[r²SCAN] YRuPdSi2 in I-4m2: nearest neighbours (Pd–Si) = 2.41 Å, nearest neighbours (Ru–Si) = 2.41 Å, nearest neighbours (Y–Si) = 3.12 Å